First-principles data

| Compound | Space group | Method | Remark | ΔH$_{mix}$ from the C2221 end members S and Se [meV/atom] |
|---|---|---|---|---|
| SeS$_3$ | #1 | OFR2 | doubtful: it includes the strain energy of another functional's geometry | 16.16 |